Mo2C (space group Pbcn), Co on Mo's site / PBEsol on r2SCAN geometries / Co magnetic moment: 0.0 μ_B
Ta2AlC (space group P63/mmc), Co at the Al position / DFT-r2SCAN / Co magnetic moment: 1.83 μ_B / V_rel: -0.9 Å^3 / shortest Co-Ta interatomic distance: 2.81 Å / shortest Co-Al interatomic distance: 2.93 Å
MoSi2 (space group I4/mmm), Co on Mo's site at the stacking fault on (110), with a shift of 1/4[1-11] / DFT-r2SCAN / magnetic moment of Co at the site nearest the fault plane: 0.96 μ_B / magnetic moment of the cobalt atom at a site remote from the fault plane: 1.33 μ_B
Ti2N (space group P42/mnm), interstitial Co diffusion / DFT-r2SCAN / magnetic moment of Co at the transition state: 0.29 μ_B / relaxation volume ΔV_rel at the transition state: 9.8 Å^3 / minimum Co-Ti distance at the transition state: 2.07 Å / minimum Co-N distance at the transition state: 2.20 Å
TiSi2 (space group Fddd), Co on Si's site / RPBE on r2SCAN geometries / Co magnetic moment: 1.13 μ_B
Ru (space group P63/mmc), substitutional Co solute on the Ru site at the (0001) deformation fault (I2) / DFT-r2SCAN / magnetic moment of Co at the site nearest the fault plane: 1.80 μ_B / magnetic moment of the cobalt atom at a site remote from the fault plane: 1.57 μ_B
V2AlC (space group P63/mmc), vacancy-assisted Co migration, on the Al sublattice, in a pair with one Al vacancy / DFT-r2SCAN / magnetic moment of Co at the transition state: 1.78 μ_B / relaxation volume ΔV_rel at the transition state: -1.8 Å^3 / minimum Co-V distance at the transition state: 2.38 Å / minimum Co-Al distance at the transition state: 2.42 Å
Ti2AlC (space group P63/mmc), interstitial Co diffusion / HSE06 on r2SCAN geometries (remark: a hybrid on so coarse a k-mesh is unreliable in a metal) / local magnetic moment on Co in the most stable configuration: 1.62 μ_B
Mo (space group Im-3m), solute Co on the (110) surface, unreconstructed, with the step along [1-11], on the vicinal (5 4 -1) surface with terraces 11.5 Å wide, one Co per 8.1 Å of step, with Co as an adatom on the terrace / RPBE on rescaled PBEsol geometries / Co magnetic moment: 0.9 μ_B
Nb2N (space group P-31m), vacancy-assisted Co migration, on the Nb sublattice, in a pair with one Nb vacancy / PBEsol on r2SCAN geometries / local magnetic moment on Co in the most stable configuration: 0.57 μ_B
W (space group Pm-3n), vacancy-assisted Co migration, on the W sublattice, in a pair with one W vacancy / PBEsol on r2SCAN geometries / local magnetic moment on Co in the most stable configuration: 0.0 μ_B
NiAl (space group Pm-3m), vacancy-assisted Co migration, on the Ni sublattice, in a pair with one Ni vacancy / RPBE on r2SCAN geometries / local magnetic moment on Co in the most stable configuration: 0.0 μ_B
RuTi (space group Pm-3m), vacancy-assisted Co migration, on the Ru sublattice, in a pair with one Ru vacancy / optB86b-vdW on r2SCAN geometries / magnetic moment of Co at the transition state: 0.0 μ_B
V2N (space group P-31m), Co on V's site / PBEsol on r2SCAN geometries / Co magnetic moment: 0.0 μ_B
Ti (space group P63/mmc), Co migration by the vacancy mechanism, on Ti's site, paired with a vacancy of Ti / optB86b-vdW on r2SCAN geometries / magnetic moment of Co at the transition state: 0.5 μ_B
Ti2AlN (space group P63/mmc), Co on Ti's site / PBEsol on r2SCAN geometries / Co magnetic moment: 0.58 μ_B